| Compound | Space group | System | Functional | Remark | Result |
|---|---|---|---|---|---|
| monoclinic CrO₂F₂ | P2₁/c | vanadium substitutional on Cr, 1 of 8 replaced | optB88-vdW | doubtful: this method may have relaxed the cell to another structure than the given one | calculated widest band gap in the vicinity of the Fermi level 1.905 eV; calculated energy gap between occupied and unoccupied states 0.824 eV |
| Rh4Ni5 | I4/mmm | (100) surface, 3.9 Å film | DFT (PBEsol) | - | surface formation energy 2.76 J m⁻² |
| triclinic PdSeICl | P1̄ | - | rev-vdW-DF2 | - | calculated energy gap 0.30 eV |
| Ge7C | Imm2 | neutral Ge vacancy (site 1 of 7), 32-atom cell, Ge-rich | DFT (PBEsol) | doubtful | defect formation energy 1.70 eV |
| Cs3RbTe2Cl8Br4 | P-4m2 | - | DFT (PBEsol) | - | formation energy -1.34 eV atom⁻¹ |
| rhombohedral PtCoIr₂ | R3m | (112̄0)-oriented surface, thickness t = 5.4 Å | hybrid DFT (HSE06) | - | magnetic moment per atom 0.82 μ_B/atom |
| LuAuSi | P-6m2 | Ge substituting for Si, 1 in 8 | DFT (PBEsol) | - | electronic density of states near the Fermi level (within about 0.4 eV) 0.259 states/eV per atom |
| BaYCo4P4 | P4/mmm | (101) surface, 3.5 Å film | hybrid DFT (HSE06) | doubtful | electron work function 4.13 eV |
| Be2Re | P63/mmc | (10-10) surface, 7.5 Å film | TASK | - | electron work function 4.25 eV |
| ScSbSe₃ | - | point defect Cd_Sb in a sheet, 1 of 4 replaced | r²SCAN+rVV10 | - | energy of substitution -0.08 eV |
| CsGdS2 | P63/mmc | Bi substituting for S, 1 in 16 | DFT (r2SCAN) | doubtful: the run may have ended in a false, metastable or unconverged electronic or spin state | net spin magnetization integrated over the cell 57 μ_B |
| hexagonal Y₂PTe | P6₃/mmc | - | DFT (PBEsol) | - | c33 142.4 GPa; c44 70.43 GPa; Poisson's ratio from the Hill-averaged bulk and shear moduli 0.233; longitudinal wave speed cL in a polycrystal 5.169 km s⁻¹; vt (polycrystal) 3.050 km s⁻¹; θD from elastic constants 344.3 K |
| monoclinic AlGaNP | Cm | - | DFT (r2SCAN) | - | lattice parameter a 13.11 Å; b-axis lattice constant 3.496 Å; cell parameter along the c axis 8.234 Å |
| tetragonal IrRuBaGe₂ | I4̄m2 | - | PET-OMat-S (machine-learned potential) | - | GH 47.46 GPa; modulus of elasticity (Hill average) 112.8 GPa; c11 154.8 GPa; c12 49.83 GPa; c13 28.77 GPa; c33 68.78 GPa |
| orthorhombic ReVMo₂S₈ | Imm2 | - | r²SCAN+D3(BJ) | - | formation energy -1.03 eV atom⁻¹ |
| Lu2Si2O7 | C2/m | Ir substituting for Lu, 1 in 6 | r²SCAN+rVV10 | - | energy of substitution 9.88 eV |
| trigonal CdMgSSe | P3m1 | (112̄0)-oriented surface, thickness t = 6.3 Å | DFT (LDA) | - | electron affinity (EA) 4.13 eV |
| Co5GeSi4 | P4/m | (110) surface, 18.1 Å film | DFT (PBEsol) | - | electronic density of states near the Fermi level (within about 0.2 eV) 0.502 states/eV per atom |
| EuGa2Al2 | I4/mmm | (100) surface, 4.2 Å film | DFT (PBEsol) | doubtful | electronic density of states near the Fermi level (within about 0.2 eV) 1.214 states/eV per atom |
| CdSnAt4 | P21/m | - | DFT (LDA) | - | average electron effective mass 0.23 m_0 |
| monoclinic InMgCsAs₂ | C2/m | point defect V_As⁰ (5-fold site), pure-element reservoirs, 30-atom supercell | PET-OMat-S (machine-learned potential) | - | defect formation energy 2.13 eV |
| monoclinic AuCuNi₆Hf₈ | Cm | - | DFT (r2SCAN) | - | volume per atom 16.6 Å³ per atom |
| In7SnAs5Sb | P1 | close pair | DFT (PBEsol) | doubtful | energy change ΔE on forming the pair from isolated defects -0.154 eV |
| monoclinic Ga₂In₂La₃ | C2/m | - | PET-OMat-S (machine-learned potential) | - | formation energy -0.57 eV atom⁻¹ |
| SrNi2Al9 | P6/mmm | neutral Al vacancy (2-fold site), 24-atom cell | DFT (PBEsol) | - | electronic density of states near the Fermi level (within about 0.4 eV) 0.282 states/eV per atom |
| tetragonal Rh₂CrSb | I4/mmm | point defect Mn_Cr, 1 of 8 replaced | DFT (r2SCAN) | - | electronic density of states near the Fermi level (within about 0.4 eV) 0.489 states/eV per atom; degree of spin polarisation around EF -7.16 %; net spin magnetization integrated over the cell 0.750 μ_B; highest spin magnetic moment among all atomic sites 4.132 μ_B |
| orthorhombic Ni₅Fe₃ | Cmmm | point defect Mo_Fe (next to 4 Fe and 8 Ni), 1 of 12 replaced | r²SCAN+rVV10 | doubtful: it includes the strain energy of another functional's geometry | energy of substitution 1.04 eV |
| monoclinic NaAsS₂ | C2/c | (001)-oriented surface, thickness t = 13.7 Å | TASK | - | ionization potential (IP) 5.11 eV |
| hexagonal Mg₂Ge | P6̄2m | (101̄0)-oriented surface, thickness t = 18.5 Å | DFT (r2SCAN) | - | electronic density of states near the Fermi level (within about 0.2 eV) 0.172 states/eV per atom |
| tetragonal In₈As₇Sb | I4̄2m | point defect V_As⁰ (site 2 of 3), supercell size: 32 atoms | DFT (r2SCAN) | - | calculated widest band gap in the vicinity of the Fermi level 0.237 eV; calculated energy gap between occupied and unoccupied states 0.000 eV |
| tetragonal PdPt₈ | I4/mmm | (110)-oriented surface, thickness t = 17.6 Å | r²SCAN+SOC | - | electron work function 5.66 eV |
| CdHg3S2Te2 | Amm2 | neutral Te vacancy (next to 4 Hg), 32-atom cell, from the pure elements | PET-MAD-S 1.6+D3(BJ) (machine-learned potential) | - | defect formation energy 1.55 eV |